[WC] La4RuIr (Cmmm), (100) slab, 14.1 Å film (remark: doubtful: it includes the strain energy of another functional's geometry): surface energy = 0.78 J/m²
[r2SCAN] Ti2TaAl3 (Cmmm), (010) surface, 5.9 Å film: surface energy = 1.78 J/m²
[r2SCAN] Sr4SSe3 (P2/c), (110) surface, 11.0 Å film: surface energy = 0.65 J/m²
[vdW-DF3-opt1] TiSi2C3 (P3m1), (11-20) slab, 4.7 Å film (remark: doubtful: it includes the strain energy of another functional's geometry): surface energy = 2.65 J/m²
[r2SCAN] Sr2ZnNAs (P21/m), (100) slab, 6.5 Å film: surface energy = 0.63 J/m²
[PET-OMAD-S (machine-learned potential)] CuPt-ordered InGaSb2 (R3m), (11-20) surface, 4.5 Å film: surface energy = 0.40 J/m²
[r2SCAN] ordered Ga0.4Al0.6As0.8Sb0.2 (Imm2), (010) slab, 6.1 Å film: surface energy = 0.79 J/m²
[optB86b-vdW] PdCo2NiGe2 (P3m1), (11-20) surface, 4.0 Å film (remark: doubtful: it includes the strain energy of another functional's geometry): surface energy = 1.67 J/m²